Computed values

[r2SCAN+D3(BJ)] C4H8N10O8 [No. 2], (010)-plane biaxial strain: +1.6% (remark: doubtful): electron effective mass m* = 4.36 m_e
[r2SCAN+D4] thiourea (CH4N2S) [Pnma], at 4 GPa: electron effective mass m* = 1.24 m_e